Computed values

| Formula | Space group | Method | Volume [Å³/atom] |
|---|---|---|---|
| intermetallic Co₃Pt₄Cu₅ | #156 | DFT-PBEsol | 12.7 |